HSE06 gives a substitutional aluminum impurity neighboring a substitutional gold impurity in c-Si (charge +1, spin 1/2, about Cs symmetry, nucleus: Si with 3 Si at 2.34 to 2.36 Å and 1 Al at 2.42 Å, 6.13 Å from the atom with the most spin) (remark: the isotropic part lacks core polarization) a Fermi-contact hyperfine coupling a for silicon-29 of -16.3 MHz and an axial spin-dipolar term b of the ²⁹Si A-tensor (A∥ = a_iso + 2b) of -5.72 MHz.

HSE06 predicts that a carbon dopant on a nitrogen site neighboring a carbon dopant on a nitrogen site in beta-Si3N4 (charge -1, spin 1/2, on the N site with 3 Si at a mean 1.73 Å and the N site with 3 Si at a mean 1.73 Å, about C3h symmetry, nucleus: Si with 3 N at 1.74 to 1.76 Å and 1 C at 1.78 Å, 1.78 Å from the atom with the most spin, mean of 6 alike) (remark: this charge is never the stable one; the isotropic part lacks core polarization) has a Fermi-contact hyperfine coupling a for silicon-29 of 21.8 MHz and an axial spin-dipolar term b of the ²⁹Si A-tensor (A∥ = a_iso + 2b) of -1.61 MHz.

PBEsol on HSE06 geometries gives O on C's site next to a vacancy of Si in 4H-SiC [P63mc] (4H polytype, charge -1, spin 1/2, on the hexagonal site of C and the quasi-cubic site of Si, about C1 symmetry, nucleus: Si with 4 C at 1.84 to 1.90 Å, 1.84 Å from the atom with the most spin) (remark: the isotropic part lacks core polarization) a Fermi-contact hyperfine coupling a for silicon-29 of 19.8 MHz and an axial spin-dipolar term b of the ²⁹Si A-tensor (A∥ = a_iso + 2b) of -1.03 MHz.

HSE06 gives a chromium dopant on a silicon site in alpha-quartz SiO2 [No. 154] (charge +1, spin 1/2, about C2 symmetry, nucleus: Si with 4 O at 1.59 to 1.69 Å, 3.15 Å from the atom with the most spin, mean of 2 alike) (remark: the isotropic part lacks core polarization) a Fermi-contact hyperfine coupling a for silicon-29 of -11.3 MHz and an axial spin-dipolar term b of the ²⁹Si A-tensor (A∥ = a_iso + 2b) of -1.15 MHz.

HSE06 gives hydrogen at an interstitial site neighboring hydrogen at an interstitial site in Si2N2O [No. 36] (charge +1, spin 1/2, about C1 symmetry, nucleus: Si with 1 O at 1.61 Å and 3 N at 1.70 to 1.82 Å, 3.35 Å from the atom with the most spin) (remark: this charge is never the stable one; the isotropic part lacks core polarization) a Fermi-contact hyperfine coupling a for silicon-29 of 2.06 MHz and an axial spin-dipolar term b of the ²⁹Si A-tensor (A∥ = a_iso + 2b) of -0.36 MHz.